Computed values

We ran HSE03 on Hf<sub>4</sub>ZrSe<sub>8</sub>Te<sub>2</sub> [Cm] and found that its calculated band gap is 0.2 eV.
We ran PBEsol+DMFT on the Nb-Mo compound Nb<sub>3</sub>Mo<sub>5</sub> [Im-3m] and found that its largest lasting moment of a d shell in the paramagnet is 0.089 μB and its largest instantaneous moment of a d shell is 1.766 μB.
We ran DFT-r2SCAN on the (100) face of Hf-Ru-Pd-Ga compound HfRuPdGa [I-4m2] (film 10.5 angstroms in thickness) and found that its mean distance to the nearest neighbour is 2.678 Å, its distance between the film's outermost nuclei is 8.616 Å and its shortest distance between two atoms is 2.618 Å.
We ran DFT-HSE06 on FeP<sub>4</sub> (iron phosphide) [C222<sub>1</sub>] and found that its calculated band gap is 1.9 eV. When FeP4 (monoclinic, P21/c) is measured, the band gap is 0.32 eV (300 K, thermal gap, twice the resistivity activation energy, resistivity vs temperature).
We ran SevenNet-l3i5 (machine-learned potential) on the (010) face of Ti-Ir compound TiIr [Cmcm] (film 4.1 angstroms in thickness) (remark: doubtful: the cells may differ in a second way, such as a distortion that only some of them made, so their differences needn't come from the stated change) and found that its surface energy is 1.7 J/m2.
We ran DFT-r2SCAN on selenium incorporated on the cadmium sublattice in chalcopyrite CdSiAs<sub>2</sub> [I-42d] (1 of 10 replaced) and found that its substitution energy is 2.0 eV.
When the KLi2LuSb2 (11-20) surface [P-3m1] (9.2 Å slab) is calculated with HSEsol, the ionization potential is 3.8 eV.
We ran DFT (LDA) on the (001) face of CuSbS<sub>2</sub> [C2/c] (film 10.6 angstroms in thickness) (remark: doubtful: it includes the strain energy of another functional's geometry) and found that its surface energy is 0.3 J/m2.